Simulation summary

Within r2SCAN on r2SCAN+rVV10 geometries, intact adsorbed (2,4-dimethylpentadienyl)(ethylcyclopentadienyl)ruthenium on low-cristobalite SiO$_{2}$ (101) facet terminated by single silanols at 4.9/nm² (surface concentration Γ = 0.61 nm⁻²) is found to have an adsorbate-induced vacuum level shift relative to the adsorbate-free surface of -0.73 eV.
The reaction Ru(C5H5)* + H2 → RuH(C5H5)* + H* (with that H on an atom that held the fragment) on amorphous Si3N4 with 4.3 NH2 and 4.3 NH per nm², carrying the product of N-H* + RuCp2 → N-Ru(C5H5)* + CpH (1.16 nm² of surface per supercell) was studied in HSE06-D3(BJ)//r2SCAN+rVV10 (remark: not checked against measurements; its edge-sharing tetrahedra may be unusually reactive; one patch of a glass that a learned potential made; the slab has a lower form), where its apparent activation energy relative to the separated reactants equals 0.57 eV and its energy of the adsorbed products relative to the separated reactants equals -0.50 eV.